| compound | system | method | remark | result |
|---|---|---|---|---|
| CH4 adsorbed on Si-terminated hexagonal MoSi2(10-11) | - | rev-vdW-DF2 | - | C-H bond length within the adsorbate 1.10 Å |
| free-standing (1̄01) slab of monoclinic (P21/c) ZrO₂ with 5 cation layers | clean surface | HSE06 on r2SCAN+rVV10 geometries | not checked against measurements; the k-mesh can miss a band edge | electron affinity (from the bulk band edge, mean of both faces) 2.37 eV |
| CH₃CH₂C(ads) → CH₃CHC(ads) + H(ads) on Al-terminated Al₃Ta(110) | - | r2SCAN+rVV10//rev-vdW-DF2 | the same calculation in rev-vdW-DF2 missed its lab check | activation barrier from the adsorbed reactant 1.04 eV |
| the aqueous cleavage of the Si-O bond of Si(OSiH3)2F-OSiH3 (a cluster model of SiO2) by H2PO4⁻ | 3 further explicit waters, etchant at 1 mol/L, associative path | PBE0-D3(BJ)/SMD//B3LYP-D4 | this method missed its lab check | Gibbs energy of the reactant complex relative to the separated reactants (25 °C) 34.8 kJ/mol; Gibbs energy of the intermediate relative to the separated reactants (adduct, 25 °C) 22.2 kJ/mol; Gibbs energy of the second transition state relative to the separated reactants (Si-O breaks and H transfer, 25 °C) 40.9 kJ/mol; Gibbs energy of the product complex relative to the separated reactants (25 °C) 19.3 kJ/mol |
| Ir(211) surface with a layer of adsorbed MeCp ligands | 1.09 nm² surface supercell | rev-vdW-DF2 | a forced packing, past saturation | work function (3.7 per nm²) 3.62 eV; mean Bader charge per adsorbate (3.7 per nm²) -0.26 e |
| gas-phase reaction SiMe2(OMe)2 → SiHMe2(OMe) + HCHO | - | transition-state theory on ωB97M(2)//PBE0-D3(BJ) | not checked against measurements | log10 of the high-pressure rate constant in s⁻¹ (200 °C) -20.9; log10 of the high-pressure rate constant in s⁻¹ (300 °C) -15.0; log10 of the high-pressure rate constant in s⁻¹ (400 °C) -10.8 |
| cluster of 5 Ru atoms on a WS₂ monolayer | most stable structure located, not reacted with the substrate | GGA-PBEsol | the same calculation in r2SCAN+rVV10 missed its lab check | binding energy per atom against isolated adatoms (positive if bound) 1.46 eV; energy to detach one atom as an isolated adatom 1.83 eV; energy per atom relative to the bulk metal 2.85 eV; binding energy per atom against free atoms (positive if bound) 4.92 eV |
| α-cristobalite SiO2(101) with 4.9 single silanols per nm² | etch step (*O)3Si(OH) + HF(g) → (*O)3SiF + H2O(g) (HF replacing OH, with a neighbouring group of the surface as the proton's relay), 1.63 nm² cell | transition-state theory on ωB97M-V//r2SCAN+rVV10 with a CCSD(T) cluster correction | r2SCAN+rVV10 missed its lab check on barriers | log10 of the rate of crossing the barrier in s⁻¹ (from the gas at 1 Torr, per free site, 25 °C) -21.5; log10 of the rate of crossing the barrier in s⁻¹ (from the gas at 1 Torr, per free site, 250 °C) -11.7; log10 of the rate of crossing the barrier in s⁻¹ (from the gas at 1 Torr, per free site, 600 °C) -6.5; log10 of the rate constant of crossing the barrier in s⁻¹ (from the adsorbed state, 25 °C) -20.6; log10 of the rate constant of crossing the barrier in s⁻¹ (from the adsorbed state, 250 °C) -6.8; log10 of the rate constant of crossing the barrier in s⁻¹ (from the adsorbed state, 600 °C) 0.5 |